optB88-vdW//r2SCAN+rVV10 run on amorphous InGaZnO4 surface bearing 6.9 OH groups per nm², reaction [C6H6N]* + Ru(tmm)(CO)3 → [C6H6N]Ru(tmm)(CO)2* + CO (Ru(tmm)(CO)3 = tricarbonyl(trimethylenemethane)ruthenium) at a full inhibitor layer of aniline (bound by aniline + OH* → C6H6N* + H2O; 4.3 per nm²), less one molecule per cell,, supercell area of 1.16 nm² (remark: not checked against measurements; a spectator ligand has slipped on or left its metal; one patch of a glass that a learned potential made; the slab has a lower form) finished: reaction energy from the separated reactants to the adsorbed products = 2.25 eV, reaction energy to the fully separated products, referenced to the separated reactants = 2.45 eV
rev-vdW-DF2//r2SCAN+rVV10 run on clean Rh(111), reaction [C6H6N]* + MoO2Cl2 → Cl* + [C6H6N]MoO2Cl at a full inhibitor layer of aniline (bound by aniline → C6H6N* + ½ H2; 3.0 per nm²), supercell area of 0.99 nm² (remark: not checked against measurements; its electronic state is in doubt; r2SCAN+rVV10's magnetism here may be an artefact) finished: reaction energy from the separated reactants to the adsorbed products = -0.08 eV
optB88-vdW//r2SCAN+rVV10 run on clean TiN(100) surface, reaction Ru(tmm)(CO)3 → Ru(tmm)(CO)2* + CO* (Ru(tmm)(CO)3 = tricarbonyl(trimethylenemethane)ruthenium) at a full inhibitor layer of diethyl sulfide (bound by Et2S → C2H5S* + C2H5*; 2.2 per nm²), supercell area of 1.78 nm² (remark: not checked against measurements; other bonds change too) finished: reaction energy from the separated reactants to the adsorbed products = -0.14 eV
HSE06-D3(BJ)//r2SCAN+rVV10 run on amorphous Si3N4 with 4.3 NH2 and 4.3 NH per nm², reaction [C6H5O]* + Ru(tmm)(CO)3 → [C6H5O]Ru(tmm)(CO)2* + CO (Ru(tmm)(CO)3 = tricarbonyl(trimethylenemethane)ruthenium) at a full inhibitor layer of phenol (bound by phenol → C6H5O* + H*; 1.7 per nm²), less one molecule per cell,, 1.16 nm² cell (remark: not checked against measurements; its edge-sharing tetrahedra may be unusually reactive; one patch of a glass that a learned potential made; the slab has a lower form) finished: reaction energy from the separated reactants to the adsorbed products = 0.88 eV, reaction energy to the fully separated products, referenced to the separated reactants = 1.21 eV
ωB97M-V//r2SCAN+rVV10 run on amorphous SiO2 surface bearing 4.1 OH groups per nm², reaction O-H* + AlHMe2 → O-AlHMe* + CH4 (AlHMe2 = hydridodimethylaluminium), supercell area of 1.45 nm² (remark: not checked against measurements; one patch of a glass that a learned potential made; the slab has a lower form) finished: reaction energy to the fully separated products, referenced to the separated reactants = -2.77 eV
rev-vdW-DF2//r2SCAN+rVV10 run on H-terminated Si0.5Ge0.5(100)-(2×1) (one H per dimer atom), reaction RuCp2 → Ru(C5H5)* + C5H5* (RuCp2 = bis(cyclopentadienyl)ruthenium), supercell area of 1.22 nm² (remark: not checked against measurements; one random arrangement of the alloy; other bonds change too) finished: ΔE_rxn (separated reactants → adsorbed products, surface annealed) = 1.40 eV
optB88-vdW//r2SCAN+rVV10 run on amorphous HfO2 surface bearing 6.7 OH groups per nm², reaction Hf(NMe2)4 → HfC8H24N4(H)* (in which the surface's O-H bond parts, with what it took from the surface in brackets; Hf(NMe2)4 = tetrakis(dimethylamido)hafnium) at a full inhibitor layer of 1,2-ethanedithiol (bound by ethanedithiol + OH* → C2H5S2* + H2O; 3.3 per nm²), less one molecule per cell,, supercell area of 1.19 nm² (remark: not checked against measurements; one patch of a glass that a learned potential made) finished: reaction energy from the separated reactants to the adsorbed products = -2.03 eV
rev-vdW-DF2//r2SCAN+rVV10 run on wz-CoO(0001) with 5.7 bridging OH nm⁻², as a model of the native oxide on cobalt, reaction MoO2Cl2 → MoO2Cl* + Cl* at a full inhibitor layer of 3-hexyne (bound by hexyne + H* → C6H11*; 2.8 per nm²), supercell area of 1.40 nm² (remark: not checked against measurements; other bonds change too; this method nearly closes the oxide's gap) finished: reaction energy from the separated reactants to the adsorbed products = -0.95 eV
r2SCAN+rVV10 run on clean Ru(0001), reaction [C4H10O3Si]H* + HfCp(NMe2)3 → [C4H10O3Si]Hf(C5H5)(NMe2)2* + HNMe2 (HfCp(NMe2)3 = (cyclopentadienyl)tris(dimethylamido)hafnium) at a full inhibitor layer of butyltrihydroxysilane (bound by Si(nBu)(OH)3 → SiC4H11O3* + ½ H2; 5.1 per nm²), less one molecule per cell,, supercell area of 1.57 nm² (remark: not checked against measurements; a product has no bond to the surface, and might desorb; the reference layer relaxed to a lower form) finished: reaction energy from the separated reactants to the adsorbed products = 0.18 eV
rev-vdW-DF2//r2SCAN+rVV10 run on clean (111) face of CoSi2 exposing a Si-Co-Si triple layer, reaction HfCl4 → HfCl3* + Cl* at a full inhibitor layer of aniline (bound by aniline → C6H6N* + H*; 3.6 per nm²), supercell area of 1.10 nm² (remark: not checked against measurements) finished: reaction energy from the separated reactants to the adsorbed products = 0.12 eV
optB88-vdW//r2SCAN+rVV10 run on amorphous MoO3 with 4.1 OH per nm² (a model of molybdenum's native oxide), carrying the product of Ru(dmbd)(CO)3 → Ru(dmbd)(CO)2* + CO, reaction Ru(dmbd)(CO)2* + H2 → Ru(dmbd)(CO)(H2)* + CO, 1.46 nm² cell (remark: not checked against measurements; one patch of a glass that a learned potential made; the precursor's own reaction is doubtful) finished: reaction energy to the fully separated products, referenced to the separated reactants = 1.30 eV
rev-vdW-DF2//r2SCAN+rVV10 run on hexagonal-phase La2O3(0001) hydroxylated to 10.0 OH groups/nm², reaction [C6H6N]* + MoO2Cl2 → Cl* + [C6H6N]MoO2Cl at a full inhibitor layer of aniline (bound by aniline + OH* → C6H6N* + H2O; 3.3 per nm²), supercell area of 1.20 nm² (remark: not checked against measurements; other bonds change too; the slab has a lower form; the surface has many forms, and lower ones may exist) finished: reaction energy from the separated reactants to the adsorbed products = -1.50 eV
optB88-vdW//r2SCAN+rVV10 run on clean W(110), reaction MoO2(acac)2 → C10H13MoO6* + H* (by C-H scission; MoO2(acac)2 = bis(acetylacetonato)dioxomolybdenum) at a full inhibitor layer of aniline (bound by aniline → C6H6N* + ½ H2; 2.7 per nm²), supercell area of 1.48 nm² (remark: not checked against measurements; a product has no bond to the surface, and might desorb) finished: reaction energy from the separated reactants to the adsorbed products = -1.36 eV
r2SCAN+rVV10 run on AlN(0001), with NH2 on three in four of the top Al atoms and NH3 on the rest, carrying the product of Mo(PhEt)2 → Mo(PhEt)* + PhEt, reaction Mo(PhEt)* + H2 → Mo(H2)* + PhEt (with the co-reactant's H-H bond parted), supercell area of 1.00 nm² (remark: not checked against measurements; its electronic state is in doubt; the polar slab has an unscreened field; the precursor's own reaction is doubtful) finished: reaction energy to the fully separated products, referenced to the separated reactants = 1.66 eV
RPBE//r2SCAN+rVV10 run on bare TaN(100), cubic phase, distorted, reaction HfCp2Cl2 → Hf(C5H5)2Cl* + Cl* (HfCp2Cl2 = dichlorobis(cyclopentadienyl)hafnium), supercell area of 1.54 nm² (remark: not checked against measurements; a structure isn't fully relaxed; its electronic state is in doubt; the ideal slab's distortion is peculiar to this cell) finished: reaction energy from the separated reactants to the adsorbed products = -0.19 eV
rev-vdW-DF2//r2SCAN+rVV10 run on clean Pt(111), reaction MoCl5 → MoCl4* + Cl* at a full inhibitor layer of butanethiol (bound by BuSH → C4H9S* + ½ H2; 5.4 per nm²), less one molecule per cell,, supercell area of 1.67 nm² (remark: not checked against measurements; the inhibitors move aside, over an unknown barrier) finished: reaction energy from the separated reactants to the adsorbed products = -1.37 eV